Simulation summary

When a Pd substitutional on Al in ordered Ga₀.₁₂₅Al₀.₈₇₅N [Cm] (ordered-alloy cell, site 2a, N coordination number 4, mean interatomic distance to these N atoms 1.90 Å) is calculated with HSE06, the d_NN(Pd–N) at q = +2 is 1.96 Å, the displacement of Pd from the lattice site in charge state +2 is 0.08 Å, the d_NN(Pd–N) at q = +1 is 1.99 Å, the displacement of Pd from the lattice site in charge state +1 is 0.05 Å, the d_NN(Pd–N) at q = 0 is 2.08 Å and the displacement of Pd from the lattice site in charge state 0 is 0.01 Å.
We ran collision-limit rate theory on r2SCAN-D4//ωB97X-D3(BJ) on the homogeneous gas reaction in which CoCl₂ and AlH(CH₃)₂ swap ligands to yield CoHCl and Al(CH₃)₂Cl (remark: not checked against measurements; no saddle was found, and the real rate may be far lower; one step's saddle wasn't found in DFT; the pair may be trapped as a complex) and found that its base-10 logarithm of an upper limit to the limiting high-pressure rate constant k_∞ in cm³ molecule⁻¹ s⁻¹ at 100 °C is -9.5, its base-10 logarithm of an upper limit to the limiting high-pressure rate constant k_∞ in cm³ molecule⁻¹ s⁻¹ at 200 °C is -9.4, its base-10 logarithm of an upper limit to the limiting high-pressure rate constant k_∞ in cm³ molecule⁻¹ s⁻¹ at 300 °C is -9.4 and its base-10 logarithm of an upper limit to the limiting high-pressure rate constant k_∞ in cm³ molecule⁻¹ s⁻¹ at 400 °C is -9.4.
We ran rev-vdW-DF2 on Ni(CH₂CHCH₂)₂* → Ni(CH₂CHCH₂)(CH₂CHCH)* + H* on Al/Ni-terminated NiAl(110) with 2.1 preadsorbed CH₂CHCH₂ per nm² (surface cell area 0.94 nm²) (remark: this method missed its lab check on clean surfaces' barriers; any barrier to entering the layer is left out) and found that its transition-state energy relative to the gas-phase reactant is -0.05 eV.
When a NiAl(001)/PbZr₀.₅Ti₀.₅O₃(001)/NiAl(001) capacitor (P4mm film, Ni-terminated electrodes) under short-circuit boundary conditions (17 cation planes thick, ending in PbO, ordered alloy, CsCl-type NiAl strained to fit the film, abrupt single-domain model) is calculated with LDA on r2SCAN+rVV10 geometries (remark: not checked against measurements), the E_⊥ in the film (normal to the film plane, negative if opposing P) is -2.1 MV/cm.
When Fe_2/α-cristobalite SiO₂(101) with 4.9 single Si–OH groups per nm² (before reaction with the surface) is calculated with rev-vdW-DF2 (remark: the same calculation in r2SCAN+rVV10 missed its lab check; may include a change of the surface itself; rests on an intact structure that is metastable against reacting with the surface), the heaped or upright minus flat-lying energy difference is -0.20 eV.
We ran HSE06 on r2SCAN+rVV10 geometries on a single SnS₂ sheet placed on a single polar sheet of CuGaP₂Se₆ (SnS₂(√3×√3)/polar layer(1×1), interlayer twist 30°, polar layer strained to commensurability, its Cu-free face at the interface, its dipole away from the interface) (remark: not checked against measurements) and found that its valence band discontinuity (E_v of SnS₂ minus E_v of the polar layer) is -0.993 eV, its E_v of SnS₂ (vacuum level below the polar layer set to zero) is -7.024 eV, its CBM offset ΔE_CBM of SnS₂ referenced to the polar layer is -0.306 eV and its lowest conduction-band energy of SnS₂ referred to the vacuum on the polar-layer side of the heterostructure is -4.518 eV.
We ran RPBE ΔSCF on r2SCAN+rVV10 geometries on a Hf atom (bonded to 4 N, and to N of the surface) of intact adsorbed Hf(NMe2)4 on adsorbate-free cubic-phase TaN(100) with structural distortion (coverage = 0.65/nm2) (remark: not checked against measurements; the thin slab distorts; the surface is metastable, as it has a lower form; the slab is probably too thin, so it may be 0.4 eV off; less sure for a transition metal in a compound) and found that its ΔBE(Hf 4f7/2) + Φ(adsorbate-free surface), relative to Hf coordinated to 4 N in gaseous Hf(NMe2)4 is -1.06 eV.
We ran DD-PBE0 on HSE06 geometries on a Ta substitutional on Hf complexed with a Sc substitutional on Hf in ordered Hf₀.₅Zr₀.₅O₂ [Pc] (polar orthorhombic phase, Hf and Zr in alternate (001) planes, charge -1, spin 1/2, about C1 symmetry, nucleus: Zr with 7 O at 2.04 to 2.26 Å, 3.44 Å from the atom with the most spin) and found that its site spin magnetisation (Voronoi-cell integration) is 0.011 electrons.
We ran r2SCAN on Al₃Sc [Pm3̄m] (L1₂ structure, shear on (110) along [001], all other stresses relaxed) (remark: not checked against measurements; approximate; only a few wavevectors were tested) and found that its σ_true at first loss of stability (by phonon softening) is 14.5 GPa and its engineering shear strain γ at first instability is 22.7 %.
When the removal of one surface atom as H2O(g) on amorphous Al₂O₃ with 5.4 HCl nm⁻² adsorbed on the clean surface (1.11 nm² surface cell) is calculated with r2SCAN+rVV10 (remark: not checked against measurements; a rebuilt layer, which a real surface needn't reach; an upper bound; one patch of a glass that a learned potential made), the energy of removal at the most favourable site found, using surface ligands where any are needed is 1.72 eV.
When a Pb substitutional on Hf in monoclinic HfO₂ [P2₁/c] (charge -1, spin 1/2, about C1 symmetry, nucleus: O with 2 Hf at 1.99 to 2.08 Å and 1 Pb at 2.18 Å, 2.18 Å from the atom with the most spin) is calculated with HSE06 (remark: this charge is never the stable one), the ¹⁷O Fermi contact term is -65.0 MHz, the electron–nuclear dipolar coupling constant T for ¹⁷O (A∥ = A_iso + 2T) is -15.4 MHz, the e²qQ/h for ¹⁷O is -2.65 MHz, the η is 0.53, the site spin magnetisation (Voronoi-cell integration) is 0.094 electrons and the site-projected net spin of s character (PAW sphere) is 0.008 electrons.
When a surface Rh atom (bonded to H and 9 Rh; level with the adsorbate-free surface's top heavy atom; one of 3 alike) beside the adsorbed product of the step H2O → OH* + H* (H2O dissociates at a bond to H) on adsorbate-free Rh (111) facet (coverage = 1.01/nm2) is calculated with r2SCAN+rVV10 (remark: the product may have lower forms), the length of the Rh–H bond is 1.85 Å, the minimum bond distance r_min(Rh–Rh) is 2.63 Å and the longest Rh-Rh bond distance is 2.73 Å.
We ran B3LYP-D4/C-PCM on the first intermediate in the aqueous cleavage of the Si-O bond of Si-OH at a corner of the cube Si8O12, whose other corners bear H (a cluster model of SiO2) by HF (3 further explicit waters, etchant at 1 mol/L, associative path; at this point: adduct) and found that its length of the Si–O bond to the leaving group is 1.697 Å, its interatomic distance between Si and F in the new bond is 1.727 Å and its new bond–leaving group bond angle is 87 degrees.
When a C atom (in C5HF6O2, which has no bond to the surface; bonded to O and 2 C; one of 2 alike) of reacted hexafluoroacetylacetone (enol) (split into C5HF6O2 (with no bond to the surface) and H (on N)) on AlN(0001), with NH2 on three in four of the top Al atoms and NH3 on the rest (coverage 1.00 per nm²) is calculated with PBEsol ΔSCF on r2SCAN+rVV10 geometries (remark: not checked against measurements; the slab has an unscreened polarization field; other products may be lower), the core-level C 1s binding-energy shift (relative to C bonded to O and 2 C in gaseous Hhfac, a mean over 2 such atoms) is -3.47 eV.
When the etch step F2(g) → F (on a further H) + F (on a further N), with the surface's N-H parted, which frees HF (the first reaction of F2 near the Si-N back bond of (*N)3SiF) on amorphous Si₃N₄ surface with 4.3 F/nm² and 4.3 NH/nm² (near the site: one N that starts bonded to Si at 1.74, Si at 1.77 and Si at 1.79 Å, 1.16 nm² cell) is calculated with HSE06-D3(BJ)//r2SCAN+rVV10 (remark: its edge-sharing tetrahedra may be unusually reactive; one patch of a glass that a learned potential made; one site of one small amorphous model; the surface is metastable, as it has a lower form), the calculated HOMO–LUMO gap of the thin slab with the reaction products adsorbed, including surface states is 4.90 eV.
When the Ta interstitial in rhombohedral Bi₂Te₃ is calculated with r2SCAN+rVV10 with HSE06 band edges (remark: a lower state may be missing; spin-orbit coupling matters here, and is left out; less sure for a partly filled d or f shell; a charge may not be stable; an unsure finite-size correction; this method missed its lab check), the (5+/4+) charge transition level above the VBM is 0.17 eV and the (5+/4+) charge transition level below the CBM is 0.68 eV.
When a surface Ru atom (bonded to O and 9 Ru, and to S of the adsorbate; 1.1 Å below the adsorbate-free surface's top heavy atom; one of 2 alike) beside intact adsorbed SF4 on Ru(0001)-p(2×2)-O (θ = 1/4, hcp sites) (coverage = 0.99/nm2) is calculated with r2SCAN+rVV10 (remark: at best metastable, as a reacted form is lower; a bond of the surface opens), the length of the Ru–O bond is 2.02 Å, the minimum bond distance r_min(Ru–Ru) is 2.62 Å, the longest Ru-Ru bond distance is 2.81 Å and the r(Ru_surf–S_ads) is 2.35 Å.
When an O atom (bonded to 4 Zn; 3.70 Å from the defect) at interstitial H (charge +1; as a hydroxyl; nearest metals Zn at 2.4 Å, Zn at 2.6 Å, Ga at 2.6 Å, In at 2.8 Å and Ga at 2.8 Å) in a-InGaZnO (In:Ga:Zn = 1:1:2) is calculated with HSE06 on r2SCAN geometries (remark: such values missed their lab check; a learned potential made the glass), the ¹⁷O quadrupolar coupling constant C_Q is 1.95 MHz.
We ran r2SCAN on vacancy-mediated migration of Cu in Ag [Fm3̄m] (substituting for Ag, as a complex with a vacant Ag site) (remark: not checked against measurements) and found that its activation energy for migration in three dimensions is 0.61 eV, its energy of the highest solute–vacancy exchange transition state above the lowest-energy solute–vacancy pair is 0.61 eV and its binding energy of the solute–vacancy pair (positive values mean binding) is 0.01 eV.
We ran PBE0-D3(BJ)/SMD//B3LYP-D4 on the cleavage of the Si–Si bond in the Si cluster model Si(SiH₃)₃-SiH₃ by aqueous OH⁻ (associative attack at 1 molar etchant, with 3 more water molecules included explicitly) (remark: this method missed its lab check) and found that its ΔG_RC relative to isolated reactants (T = 25 °C) is 35.6 kJ/mol, its ΔG‡(TS1) vs. separated reactants (Si–O formation, 25 °C) is 57.0 kJ/mol, its free-energy difference at 25 °C (first intermediate, an adduct, minus separated reactants) is 49.7 kJ/mol, its Gibbs free energy of the second intermediate (bond cleaved, new group on the central atom) relative to the separated reactants at 25 °C is 48.2 kJ/mol, its Gibbs free energy change at 25 °C from the isolated reactants to the third transition state (transfer of hydrogen) is 63.3 kJ/mol and its Gibbs energy ΔG of the post-reactive complex relative to the reactants at infinite separation (25 °C) is -31.4 kJ/mol.
When the F interstitial in WSi₂ [I4/mmm] (another low-energy site, F with 1 Si and 2 W neighbors, 1.04 Å from the nearest ideal Si lattice position) is calculated with r2SCAN+rVV10 on rescaled r2SCAN geometries (remark: not checked against measurements), the relative energy E_rel with respect to the site most favoured by r2SCAN (F with 1 Si and 1 W neighbours, no zero-point correction) is 0.09 eV.
When the reaction S-H* + ZnEt2 → S-ZnEt* + C2H6 (first ligand exchange) on zinc-blende ZnS(110) covered with one H₂S per outermost Zn, of which one third are split into SH and H (1.22 nm² surface cell) is calculated with r2SCAN+rVV10 (remark: the reference surface relaxed to a lower form), the net Bader charge of the reacting H atom at the saddle point is 0.20 e, the net Bader charge of the reacting Zn atom at the saddle point is 0.86 e and the net Bader charge of the reacting C atom at the saddle point is -0.34 e.
When an N atom (in C2H7NSi; bonded to 2 C and Si, and to Ir of the surface) of reacted SiH3(NMe2) (split into C2H7NSi (on Ir and O), H (on Ir) and OH (with O from the slab, with no bond to the surface)) on (111) surface of iridium with 25% of its fcc hollows occupied by oxygen in a 2×2 superstructure (coverage = 0.98/nm2) is calculated with PBEsol ΔSCF on r2SCAN+rVV10 geometries (remark: not checked against measurements; other products may be lower), the core-level N 1s binding-energy shift (relative to N bonded to 2 C and Si in gaseous SiH3(NMe2), after adding the adsorbate-free surface's work function) is 0.03 eV.
When the gas-phase dissociation YCl3(NMe3) → YCl3 + NMe3 is calculated with r2SCAN-D4//ωB97X-D3(BJ) (remark: not checked against measurements), the BDE(0 K) is 1.70 eV.